r2SCAN meta-GGA gives orthorhombic LaAu3 [Pmmn, orthorhombic] an average volume per atom of 23 Å³/atom.